Computed values

SrLiN (P42/mmc, No. 131) | HSE06 | theoretical smallest direct band-gap energy Eg,dir: 1.76 eV